Computed values

We ran r²SCAN with a full core hole on the mean spectrum of 8 random O atoms in amorphous InGaZnO4 (defect-free, quenched sample 4, 1 eV broadening, energy scale calibrated to ZnO's measured peak) (remark: such values missed their lab check; a learned potential made the glass) and found that its rising-edge energy at 0.25 Mb in the O K-edge absorption spectrum is 532.05 eV, its intensity-weighted mean energy of the O K-edge absorption (528–548 eV) is 538.60 eV and its O K-edge XAS peak position (only peak) is 534.2 eV.